DFT results

formula & symmetry & method & mean atomic volume [A^3/atom] \\
\hline
AgAlS4Zn2 & I-42m & PET-MAD-S 1.6+D3(BJ) (machine-learned potential) & 20.1 \\
VW & Cmmm & DFT (r2SCAN) & 14.6 \\